Computed values

harmonic transition-state theory on r2SCAN+rVV10//rev-vdW-DF2 run on surface reaction CCHCHCHC_ads → CHCHCHC_ads + C_ads over Ru(10-11) (remark: the same calculation in rev-vdW-DF2 missed its lab check on barriers) finished: log10 of the rate constant of the forward reaction in s⁻¹ at 200 °C = -1.5, log10 of the rate constant of the forward reaction in s⁻¹ at 300 °C = 1.1, log10 of the rate constant of the forward reaction in s⁻¹ at 400 °C = 2.9, log10 of the reverse rate constant in s⁻¹ at 300 °C, per site at unit coverages = -5.0
harmonic transition-state theory on r2SCAN+rVV10//rev-vdW-DF2 run on bond scission of adsorbed CH3CHC(C)O that gives CH2CHC(C)O* and H* on molybdenum (321) (remark: the same calculation in rev-vdW-DF2 missed its lab check on barriers) finished: log10 of the rate constant of the forward reaction in s⁻¹ at 200 °C = 10.3, log10 of the rate constant of the forward reaction in s⁻¹ at 300 °C = 10.8, log10 of the rate constant of the forward reaction in s⁻¹ at 400 °C = 11.1, log10 of the reverse rate constant in s⁻¹ at 300 °C, per site at unit coverages = 2.3